Computed values

[r²SCAN] (10-11) intermetallic WAl5 surface in P6_322, no. 182: work function Φ = 4.27 eV
[r2SCAN+rVV10] (11-1) monoclinic Ag2CO3 surface: γ_surf = 0.53 J m⁻²